Q: What does ωB97X-D3(BJ) give for gaseous HfCl3(NSi2H6)⁻ (doublet, anion of: trichloro(disilylamido)hafnium)?
A: The highest Hirshfeld-partitioned spin population at a single Cl center is 0.04 and the Hirshfeld spin population on the disilylamido ligand is 0.07.

Task: estimate the ωB97X-D3(BJ) result for gaseous TaCl4(OMe)⁺ (doublet, cation of: tetrachloro(methoxo)tantalum).
Answer: highest Hirshfeld-partitioned spin population at a single Cl center 0.50 and Hirshfeld spin population on the methoxy ligand 0.00